First-principles data

Within SevenNet-l3i5 (machine-learned potential), Y2AsSb (R-3m, No. 166) is found to have a C44 of 50.79 GPa, a polycrystalline Poisson's ratio ν (Hill average) of 0.291, a vL (polycrystal) of 4.436 km/s, a polycrystalline shear wave velocity of 2.409 km/s and a θD^el of 265.2 K. Within PET-MAD-S 1.6 (machine-learned potential), ZnNa2SiS4 (Pc, No. 7) is found to have a K0 of 30 GPa.